Calculated properties

r²SCAN+D3(BJ) predicts that Ti$_{4}$SeS$_{3}$Te$_{4}$ (space group Cm) has a mean atomic volume of 23.6 Å^3/atom.

vdW-DF-C09 gives Y$_{4}$AgAuZn$_{2}$ (space group Pmm2) a mean atomic volume of 21.8 Å^3/atom.